WMoSi4 (space group Cmme, #67), neutral nitrogen interstitial (N_i), 36-atom cell, chemical potentials of the pure elements by r²SCAN (remark: doubtful: it includes the strain energy of another functional's geometry) -> defect formation energy 3.20 eV
AlBAs2 (space group I2_12_12_1, #24), neutral aluminum vacancy (VAl) (site 2 of 2), 32-atom cell, chemical potentials of the pure elements by SevenNet-l3i5 (machine-learned potential) -> defect formation energy 1.69 eV
IrCo3Si4 (space group R3), neutral Ir vacancy, 32-atom cell, from the pure elements by GGA-PBE -> defect formation energy 1.51 eV
GeSb2SeTe3 (space group R3m), neutral Sb vacancy (next to 6 Te), under -1.5% of biaxial strain in the (0001) plane (on the ordered crystal's own axes), 28-atom cell, from the pure elements by rVV10 -> defect formation energy 0.79 eV
NaFeAs (space group P4/nmm, #129), neutral iron vacancy (VFe), 24-atom cell, chemical potentials of the pure elements by DFT-LDA (remark: doubtful) -> defect formation energy 0.93 eV
BaHfSbBi (space group R3m, #160), neutral antimony vacancy (VSb), 28-atom cell, chemical potentials of the pure elements by GGA-PBE -> defect formation energy 2.80 eV
TiNb2MoSi8 (space group C222, #21), neutral niobium vacancy (VNb), 24-atom cell, chemical potentials of the pure elements by PET-OMAD-S (machine-learned potential) -> defect formation energy 3.43 eV
Cs4HfZrI12 (space group R-3m, #166), neutral iodine vacancy (VI) (next to 1 Hf), 36-atom cell, chemical potentials of the pure elements by GGA-PBEsol -> defect formation energy 2.52 eV
MoN (space group P6_3/mmc, #194), neutral nitrogen vacancy (VN), Mo-rich limit, 32-atom supercell by GGA-PBE (remark: doubtful: it includes the strain energy of another functional's geometry) -> defect formation energy 0.32 eV
TiAgAl2 (space group P4/mmm, #123), neutral silver vacancy (VAg), 32-atom cell, chemical potentials of the pure elements by r²SCAN -> defect formation energy 0.55 eV
L10 PdPt (space group P4/mmm), neutral Pt-on-Pd antisite, 32-atom cell, Pd-rich by MACE-MPA-0 (machine-learned potential) -> defect formation energy 0.07 eV
TiTaAlC (space group P63mc), neutral Ta-on-Ti antisite, 32-atom cell, from the pure elements by r²SCAN+D3(BJ)-ATM -> defect formation energy 0.47 eV
1T-PtSSe, neutral interstitial sulfur (S_i), 27-atom cell, chemical potentials of the pure elements by GGA-PBE (remark: doubtful: it includes the strain energy of another functional's geometry) -> defect formation energy 3.43 eV
pyrite-type NiS2 (space group Pa-3, #205), neutral antisite nickel on the sulfur sublattice (NiS), Ni-rich limit, 24-atom supercell by DFT-LDA -> defect formation energy 0.62 eV
HfTiN (space group Cmmm, #65), neutral antisite titanium on the hafnium sublattice (TiHf), 24-atom cell, chemical potentials of the pure elements by MS2 (remark: doubtful: it includes the strain energy of another functional's geometry) -> defect formation energy 0.15 eV
Mg3ZnO4 (space group R-3m, #166), neutral zinc vacancy (VZn), 32-atom cell, chemical potentials of the pure elements by MACE-MPA-0 (machine-learned potential) -> defect formation energy 3.57 eV
Y3Pd4 (space group R-3), neutral Pd vacancy (site 2 of 3), 28-atom cell, Pd-rich by BLYP (remark: doubtful: it includes the strain energy of another functional's geometry) -> defect formation energy 1.47 eV
CuP2 (space group P2_1/c, #14), neutral phosphorus vacancy (VP) (5-fold site), P-rich limit, 24-atom supercell by PBEsol+D4 -> defect formation energy 2.51 eV
Ge7Si (space group Amm2, #38), neutral germanium vacancy (VGe) (site 1 of 5), Si-rich limit, 32-atom supercell by SevenNet-0 (machine-learned potential) -> defect formation energy 1.69 eV
PbSiGe2 (space group P3m1, #156), neutral silicon vacancy (VSi), 36-atom cell, chemical potentials of the pure elements by GGA-PBEsol -> defect formation energy -0.17 eV
Sc2Ta2Al3 (space group Cmmm, #65), neutral antisite tantalum on the scandium sublattice (TaSc), 28-atom cell, chemical potentials of the pure elements by optB88-vdW (remark: doubtful: it includes the strain energy of another functional's geometry) -> defect formation energy 0.47 eV
Sr2NbTiO6 (space group P4/mmm, #123), neutral oxygen vacancy (VO) (next to 2 Nb), 30-atom cell, chemical potentials of the pure elements by GGA-PBEsol -> defect formation energy 6.31 eV
WMo3S8 (space group P-6m2, #187), neutral antisite tungsten on the molybdenum sublattice (WMo) (site 2 of 2), 48-atom cell, chemical potentials of the pure elements by PET-OMAD-S+D3(BJ) (machine-learned potential) -> defect formation energy 0.17 eV
C15 Laves phase BaPd2 (space group Fd-3m, #227), neutral oxygen interstitial (O_i), Ba-rich limit, 24-atom supercell by GGA-PBEsol -> defect formation energy -0.79 eV
GeBi4Te7 (space group P-3m1, #164), neutral antisite germanium on the bismuth sublattice (GeBi) (site 2 of 2), 36-atom cell, chemical potentials of the pure elements by r²SCAN+rVV10 (remark: doubtful: it includes the strain energy of another functional's geometry) -> defect formation energy 1.00 eV
SiSn (space group Imm2, #44), neutral silicon vacancy (VSi) (site 3 of 3), Si-rich limit, 30-atom supercell by GGA-PBE (remark: doubtful: it includes the strain energy of another functional's geometry) -> defect formation energy 0.51 eV
TiO2-II (space group Pbcn), neutral Ti vacancy, 24-atom cell, O-rich by GGA-PBEsol -> defect formation energy 6.02 eV
MgCaZnO3 (space group P3m1, #156), neutral zinc vacancy (VZn), 24-atom cell, chemical potentials of the pure elements by MACE-MPA-0 (machine-learned potential) -> defect formation energy 4.63 eV
NbW2MoSe8 (space group Pmm2, #25), neutral interstitial molybdenum (Mo_i), 24-atom cell, chemical potentials of the pure elements by GGA-PBE (remark: doubtful: it includes the strain energy of another functional's geometry) -> defect formation energy 2.12 eV
Nb2O5, neutral Nb vacancy (5-fold site) in a sheet, 28-atom cell, O-rich by GGA-PBE (remark: doubtful: it includes the strain energy of another functional's geometry) -> defect formation energy 4.39 eV
Zn5S3SeTe (space group Cm), neutral Se-on-S antisite (site 3 of 3), 30-atom cell, from the pure elements by r²SCAN (remark: doubtful: it includes the strain energy of another functional's geometry) -> defect formation energy 0.12 eV
rhombohedral BiFeO3 (space group R3c, #161), neutral bismuth vacancy (VBi), 30-atom cell, chemical potentials of the pure elements by WC (remark: doubtful: it includes the strain energy of another functional's geometry) -> defect formation energy 4.33 eV